First-principles data

LaRu₂Si₂N in I4/mmm by PET-OMat-S (machine-learned potential) => bulk modulus 165 GPa